DFT results

According to DFT (PBE), a neutral interstitial Li atom (Liᵢ) in ordered Hf₀.₂₅Ti₀.₇₅O₂ (P2) (24-atom cell) has a displacement d_max of the most displaced host atom of 0.160 Å. At the PW91 level, a neutral vacancy on the Si sublattice (V_Si) (site 2 of 3) in ordered Ge₀.₂₅Si₀.₇₅O₂ (Pmmm) (36-atom cell, from the pure elements) (remark: doubtful: it includes the strain energy of another functional's geometry) shows an E_f of 13.45 eV. According to HSE06@PBE, ordered GeS₀.₂Te₀.₈ (Cm) has a calculated widest band gap in the vicinity of the Fermi level of 0.883 eV and a calculated occupied-unoccupied gap of 0.883 eV. As measured, AlN (P63mc) has an ionisation energy of 9.5 eV (air-exposed epitaxial film, unchanged after sputter and anneal, synchrotron ARUPS). At the DFT-LDA level, a (0001) slab of layered hexagonal aluminium nitride (14.6 Å film) shows an ionization potential of 5.51 eV.